Simulation summary

Calculations on CdZnTe2 in R3m with MS0 yield a calculated widest gap near the Fermi level of 1.039 eV and a calculated gap between filled and empty levels of 1.039 eV.